Calculated properties

amorphous In-Ga-Zn oxide (In:Ga:Zn = 5:1:6), O atom (bonded to 2 In, 1 Ga and 1 Zn; 3.27 Å from the defect) at an O vacancy holding two H (charge +2; as one H on metal and a hydroxyl; the missing O was bonded to 2 In and 1 Ga; nearest metals Ga at 1.7 Å, In at 2.1 Å, Zn at 3.2 Å, In at 3.3 Å and Zn at 3.4 Å) | r2SCAN (remark: such values missed their lab check; a learned potential made the glass) | ¹⁷O QCC (C_Q) 3.79 MHz | electric field gradient asymmetry parameter 0.64
hafnium oxide (P2<sub>1</sub>/c, No. 14), baddeleyite, a < b < c, β = 100°, uniaxial tensile stress along [101] | PBEsol (remark: not checked against measurements) | ε<sub>eng</sub> at peak tensile stress 6.2 %
IrAl (Pm-3m, No. 221), free-standing 1.12 nm thick (111) film, 13 atomic layers, Al-terminated on both sides, T = 300 K, transport along [10-1] | PBEsol + non-self-consistent spin-orbit coupling on rescaled r²SCAN geometries (remark: not checked against measurements) | ballistic electrical conductance per unit width with a rigid -0.2 eV shift of the Fermi level 8.15 G₀/nm | ballistic electrical conductance per unit width with a rigid -0.1 eV shift of the Fermi level 7.60 G₀/nm | ballistic electrical conductance per unit width with a rigid +0.1 eV shift of the Fermi level 7.31 G₀/nm | ballistic electrical conductance per unit width with a rigid +0.2 eV shift of the Fermi level 6.50 G₀/nm
silicon carbide (P6<sub>3</sub>mc, No. 186), stacking fault (1,2) on (0001), 4H polytype, Zhdanov symbol read towards the Si-terminated face, fault-fault separation of 48 Å | HSE06 on r²SCAN geometries | calculated energy gap E<sub>g</sub> of the pristine crystal (no fault) 3.139 eV
bare Mo(110) slab, surface Mo atom (bonded to H and 10 Mo; level with the adsorbate-free surface's top heavy atom; one of 2 alike) beside the adsorbed product of the step C5H5* → C5H4* + H* (earlier: Cp is adsorbed alone), at a coverage of 0.89/nm² | PBEsol ΔSCF on r²SCAN+rVV10 geometries (remark: its lab check passed, but had no case like this; the product may have lower forms) | molybdenum 3d5/2 electron binding energy below the Fermi level after calibration against a single experimental peak 227.72 eV | XPS chemical shift of Mo 3d5/2 from the substrate component -0.17 eV
aqueous conversion of [MoO2(C6H5O2)(OH)(H2O)] (distorted octahedral, singlet, ligand bound by 1 phenolic O and 1 phenolic OH, protonated at coordinated phenolic O) to [MoO2(C6H5O2)(OH)(H2O)2] (octahedral, singlet, ligand bound by 1 phenolic O, protonated at phenolic O), balanced by liquid water; ligand, in any protonation state: catecholate | LC-ωPBE-D3(BJ)/SMD//B3LYP-D4 with no outer waters (remark: not checked against measurements) | standard Gibbs energy change at 25 °C 22.5 kJ/mol
Cl-covered Si(111), reaction SiH4(g) + Cl* → H* + SiH3Cl(g) (exchange with a surface group; the two bonds swap partners) at a surface Si atom, 1.15 nm² cell | r²SCAN+rVV10 (remark: not checked against measurements) | activation barrier relative to the adsorbed state 2.08 eV | TS energy vs. separated reactants 1.94 eV | reverse barrier from the adsorbed products 2.20 eV | ΔE‡_overall, largest rise from any state to a subsequent one, desorption step included 2.08 eV
low-density amorphous structure of InGaZnO<sub>4</sub> at 4.75 grams per cubic centimetre, In atom (neighbours O at 2.09, 2.11, 2.14, 2.14 and 2.29 Å; nearest metal Ga at 3.08 Å; 3.02 Å from the defect) at an O vacancy (charge +1; the missing O was bonded to 1 Ga and 2 Zn; nearest metals Ga at 1.8 Å, Zn at 2.6 Å, Zn at 2.8 Å, In at 3.0 Å and Ga at 3.7 Å) | HSE06 on r²SCAN geometries (remark: not checked against measurements; a learned potential made the glass; this method's Ga and In couplings were 30 to 70% too small in two measured radicals; the isotropic part lacks core polarization; this form is never the stable one in HSE06) | ¹¹⁵In Fermi contact hyperfine coupling -16.5 MHz | ¹¹⁵In hyperfine interaction along the principal axis of weakest coupling -13.3 MHz | second-strongest principal hyperfine coupling to the indium-115 nucleus -17.4 MHz | ¹¹⁵In A-tensor principal value (largest by absolute value) -18.9 MHz
gaseous [B(OtBu)3]2 | PBE0-D3(BJ) | electric dipole moment 0.00 D | HOMO energy level -7.78 eV | calculated HOMO–LUMO gap 7.54 eV | ZPE 2024.0 kJ/mol | S°_298 974 J/(mol K) | harmonic frequency of the strongest IR band 1419 cm^-1
TS2 structure on the Si–O cleavage pathway of Si(OH)<sub>3</sub>-OSiH<sub>3</sub> (a molecular model of SiO<sub>2</sub>) reacting with NH<sub>3</sub> in water, 3 further explicit waters, etchant at 1 mol/L, associative path; at this point: Si-O breaks | B3LYP-D4/C-PCM | length of the Si–O bond to the leaving group 2.583 Å | magnitude of the imaginary vibrational frequency 132 cm^-1
non-crystalline Si<sub>3</sub>N<sub>4</sub> with 4.3 surface NH<sub>2</sub> and 4.3 surface NH per square nanometer, reaction N-H* + SiPh(OMe)3 → N-SiPh(OMe)2* + MeOH (SiPh(OMe)3 = trimethoxy(phenyl)silane), slab cell with a surface area of 1.16 nm² | ωB97M-V//r²SCAN+rVV10 (remark: not checked against measurements; its edge-sharing tetrahedra may be unusually reactive; one patch of a glass that a learned potential made; the slab has a lower form) | reaction energy from the separated reactants to the adsorbed products -0.77 eV | reaction energy from the separated reactants to the separated products -0.50 eV | desorption energy of the gaseous by-product 0.26 eV
Sc-doped polar orthorhombic Hf<sub>0.5</sub>Zr<sub>0.5</sub>O<sub>2</sub> (Pca2₁) with Sc on 6.25% of cation sites and charge-compensating vacancies on 1.56% of O sites, (111) film under -3% biaxial strain, one quasirandom Hf<sub>15</sub>Zr<sub>15</sub>Sc<sub>2</sub>O<sub>63</sub> supercell, lowest of the unconstrained polarization-reversal paths found, 32 f.u. reversed | r²SCAN+rVV10 | volume per cation site at the transition state 32.80 Å3 | calculated energy band gap (at the transition state) 4.26 eV
gaseous W(C6H9N2O)2O2 (C6H9N2O has SMILES CC(C)([O-])n1cccn1), from the crystal with space group Cc, 2 formula units per primitive cell, hypothetical packing copied from the Mo analogue | rev-vdW-DF2 | dipole moment μ 8.40 D | mean r(W–O) 1.860 Å | mean r(W–N) 2.348 Å
P21/c monoclinic phase of ZrO<sub>2</sub> with Pr dopants at 6.25% of cation sites and charge-neutralizing O vacancies at 1.56% of sites, zero stress, one Zr<sub>30</sub>Pr<sub>2</sub>O<sub>63</sub> special quasirandom structure (SQS) | r²SCAN+rVV10 | density (ρ) 5.884 g cm⁻³ | effective polar phonon wavenumber 336 cm^-1
an adatom of Os on free-standing monolayer 2H-MoTe2 | rev-vdW-DF2 (remark: the same atoms are lower as another defect; not checked against measurements) | binding energy of the free neutral atom to the sheet (positive if bound) 3.05 eV
amorphous indium gallium zinc oxide with an atomic ratio of In:Ga:Zn = 10:1:1, O atom (bonded to 4 In; 2.87 Å from the defect) at interstitial H (charge +1; as a hydroxyl; nearest metals Zn at 2.2 Å, In at 2.6 Å, In at 2.7 Å, In at 2.8 Å and In at 2.9 Å) | HSE06 on r²SCAN geometries (remark: such values missed their lab check; a learned potential made the glass) | ¹⁷O QCC (C_Q) 3.67 MHz
gas-phase reaction TaBr5 + SiH4 → TaHBr4 + SiH3Br | ωB97M-V//PBE0-D3(BJ) (remark: not checked against measurements) | enthalpy of activation at 298 K (one step, relative to separated reactants) 67.8 kJ/mol | single-step Gibbs energy of the transition state relative to separated reactants at 298 K and 1 bar 109 kJ/mol | single-step Gibbs energy of the transition state relative to separated reactants at 500 K and 1 bar 138 kJ/mol | single-step Gibbs energy of the transition state relative to separated reactants at 700 K and 1 bar 168 kJ/mol
Cu_Mo in a-Mo<sub>2</sub>C, site-averaged | r2SCAN (remark: a learned potential made the glass) | q<sub>Bader</sub>(Cu) -0.13 e | Cu Bader volume 12.1 Å3 | on-site magnetic moment of Cu 0.0 Bohr magnetons | shortest Cu–X distance (X = any atom) 2.15 Å
the gas-phase reaction [GaMe2(OMe)]2 → 2 GaMe2(OMe) | ωB97M(2)//PBE0-D3(BJ) (remark: not checked against measurements) | ΔH<sub>diss</sub> at 298 K 187.1 kJ/mol
excess oxygen atom in a-Ti<sub>42</sub>Si<sub>8</sub>N<sub>50</sub>, avg. across cells | r2SCAN (remark: not checked against measurements; a learned potential made the glass) | zero-point correction to the solution energy at the most stable site (from triplet O2 gas) 0.04 eV
sapphire (alumina), Ga incorporated on the Al sublattice, ground-state configuration in each charge state | HSE06 (remark: not checked against measurements) | change in defect formation energy at -1.5% volumetric strain under hydrostatic deformation, charge state 0 72 meV | change in defect formation energy at +1.5% volumetric strain under hydrostatic deformation, charge state 0 -69 meV | ΔE<sub>form</sub> (-2% biaxial strain, (001) plane, q = 0) 167 meV | ΔE<sub>form</sub> (+2% biaxial strain, (001) plane, q = 0) -156 meV | change in defect formation energy at -1% strain under uniaxial stress along [100] for charge state 0, most favorable orientation 28 meV | change in defect formation energy at +1% strain under uniaxial stress along [100] for charge state 0, most favorable orientation -28 meV
Σ17 (410)[001] symmetric tilt grain boundary in CsCl-type RuAl | r²SCAN + Landauer transport (remark: this method missed its lab check on pure metals' clean boundaries; a lower structure may exist) | specific resistance (resistance × area) 1.05 fΩ m² | average reflection probability R 57.5 % | area-normalised Landauer conductance, G/A 0.5490 ×10¹⁵ S/m²
bare (100)-oriented MgO substrate, etch step CF3I(g) → CF3 (on 2 Mg and 1 O) + I (on 2 Mg) (CF3I breaking its C-I bond), 1.41 nm² slab model | rev-vdW-DF2//r²SCAN+rVV10 (remark: not checked against measurements; a lower path may exist) | activation barrier relative to the adsorbed reactants 2.02 eV | E<sub>TS</sub> (relative to separated reactants) 1.68 eV | reverse barrier 2.95 eV | overall E<sub>a</sub> (max. rise from any state to a later state) 2.02 eV
single Cu adatom on Ta(110) with Ti in a quarter of its top layer | transition-state theory on RPBE with PBEsol's prefactor (remark: not checked against measurements; the added element's arrangement is assumed) | per-path rate constant for hopping in the lowest-barrier direction at 25 °C 5.8e+06 s⁻¹ | per-path rate constant for hopping in the lowest-barrier direction at 100 °C 7.2e+07 s⁻¹ | per-path rate constant for hopping in the lowest-barrier direction at 250 °C 1.3e+09 s⁻¹ | per-path rate constant for hopping in the lowest-barrier direction at 400 °C 6.3e+09 s⁻¹